Simulation summary

We ran r2SCAN on Na4CdFe2SnO8 (C2/m) and found that its incompressibility is 112 GPa.
When Ni2Ti3N3 (I4/mmm) is calculated with PBEsol, the incompressibility is 260 GPa.